First-principles data

We ran LDA on polar orthorhombic HfO2 (space group Pca2_1) with 6.25% of the cations replaced by Sr and 12.5% by Nb (stress-free, one quasi-random Hf26Nb4Sr2O64 cell, uniform polarization reversal through the tetragonal structure) (remark: the same calculation in r2SCAN+rVV10 missed its lab check; the tetragonal structure is distorted; real films switch at far lower fields) and found that its intrinsic coercive field from the path's steepest slope (forward) is 12.4 MV/cm and its intrinsic coercive field from the path's steepest slope (backward) is 14.1 MV/cm. We ran RPBE//r2SCAN+rVV10 on the reaction O-SiHCl2* + NH3 → O-SiHCl(NH2)* + HCl (co-reactant's ligand exchange; following O-H* + SiHCl3 → O-SiHCl2* + HCl; the grafted Si is bonded to one O of the surface) on α-cristobalite SiO2(101) surface with a single-silanol density of 4.9 nm⁻² (1.63 nm² cell) (remark: r2SCAN+rVV10 missed its lab check on barriers) and found that its activation barrier (largest rise from a minimum to a saddle) is 0.67 eV, its transition-state energy (relative to the separated reactants) is 0.36 eV and its reverse barrier (largest rise from a minimum to a saddle) is 0.21 eV. We ran r2SCAN with HSE06 band edges on Ir on Ba's site in tetragonal BaTiO3 in P4mm (remark: the perfect host is probably unstable at 0 K; spin-orbit coupling matters here, and is left out; less sure for a partly filled d or f shell; an unsure finite-size correction; a charge may not be stable; the host's gap is unsure) and found that its transition level above valence band (+5/+4) is 0.73 eV and its transition level below conduction band (+5/+4) is 2.57 eV. When a shorted capacitor of polar (Pca21) Hf0.5Zr0.5O2 (001) between Mo(110) electrodes (8 cation planes thick, ordered alloy, at -2% biaxial strain, bcc Mo strained to fit the film, abrupt single-domain model, polarization counted from cubic fluorite) is calculated with r2SCAN+rVV10 (remark: not checked against measurements), the out-of-plane electric field in the film (negative if it opposes the polarization) is 1.4 MV/cm.